| Compound | Space group | System | Method | Remark | Surface energy γ [J/m²] |
|---|---|---|---|---|---|
| monoclinic NiO₄Rb₄(010) surface | C2/m | 6.3 Å thick | vdW-DF | doubtful: it includes the strain energy of another functional's geometry | 0.5 |